compound; space group; theory; remark; result
tetragonal ordered Sn0.5Ge0.5S; No. 123; r2SCAN meta-GGA; -; formation energy per atom -0.2 eV/atom
tetragonal La2RuAlO6; No. 123; RPBE; doubtful; largest single-site spin moment (m_max) 0.473 μ_B